DFT results

compound; symmetry; case; method; result
Cu₂Zn₀.₂₅Mn₀.₇₅SiSe₄; Pmn2₁; disordered solid solution; r²SCAN; "mean separation between nearest-neighbor zinc and selenium atoms 2.48 Å; mean separation between nearest-neighbor manganese and selenium atoms 2.54 Å"
weberite-type Ag₂NiGaF₇; -; -; r2SCAN+U; "formation energy relative to the convex hull 2 meV per atom; ρ_calc 5.55 g cm⁻³"